Computed values

[LAK] AuPd [Pmmn]: volume = 17.7 Å³/atom
[HSE06] Hf3Ru2Cu [P4/mmm]: computed band gap = 0.00 eV
[PET-OMAD-S (machine-learned potential)] AgCuBi [I4mm], at the lattice parameters of AgCuIn: lowest optical phonon at the zone centre (negative if imaginary) = 107.1 cm⁻¹
[PET-OMat-S (machine-learned potential)] Na2LiInI4 [I4/mmm]: elastic constant C44 = 6.08 GPa, Poisson's ratio (Hill average) = 0.275, longitudinal speed of sound in a polycrystal = 2.514 km/s, transverse speed of sound in a polycrystal = 1.402 km/s, elastic Debye temperature = 140.8 K
[HSE06] ZnMnSn [P4/nmm], at the lattice parameters of MgMnSn: computed band gap = 0.00 eV
[PBEsol] SrSnS2 [Pm]: mean distance from the Sn site to its 3 nearest neighbours = 2.729 Å
[PET-MAD-S 1.6 (machine-learned potential)] ordered Sr0.5Ca1.5Li [P4mm]: elastic constant C44 = 14.44 GPa, Poisson's ratio (Hill average) = 0.225, longitudinal speed of sound in a polycrystal = 4.188 km/s, transverse speed of sound in a polycrystal = 2.494 km/s, elastic Debye temperature = 245.8 K
[PBEsol] CaCdHgF6 [Imm2], at the lattice parameters of SrCaHgF6: lowest optical phonon at the zone centre (negative if imaginary) = 41.81 cm⁻¹, mean electronic relative permittivity = 2.962, long-wavelength refractive index (mean over directions) = 1.721
[LDA] Co2CrS4 [P-42m] (remark: doubtful: it relaxed to a cell whose proportions differ from the given one's by over 8%): magnetic moment = 0.00 μB/atom
[r2SCAN] PdGaAl [F-43m]: lowest optical phonon at the zone centre (negative if imaginary) = 177.3 cm⁻¹, electrons' mean free path at 300 K = 9.823 nm
[MACE-MPA-0 (machine-learned potential)] Zr4NiCu [I422]: volume = 19.0 Å³/atom
[SevenNet-l3i5 (machine-learned potential)] AcSeCl [F-43m]: volume = 32.3 Å³/atom
[HSE06] ZnCu2GeTeSe3 [Cm]: computed smallest direct gap = 0.706 eV, hole mass (harmonic mean over directions) = 0.229 m_e
[HSEsol] AlLa2Y [P4/mmm], at the lattice parameters of MgLa2Y: lowest optical phonon at the zone centre (negative if imaginary) = -34.67 cm⁻¹
[PET-OMAD-S (machine-learned potential)] AuPO4 [C2/c] (remark: doubtful: it relaxed to a cell whose proportions differ from the given one's by over 8%): volume = 14.6 Å³/atom
[SevenNet-0 (machine-learned potential)] Th2NSbO [P3m1]: elastic constant C44 = 45.92 GPa, Poisson's ratio (Hill average) = 0.339, longitudinal speed of sound in a polycrystal = 4.109 km/s, transverse speed of sound in a polycrystal = 2.029 km/s, elastic Debye temperature = 242.0 K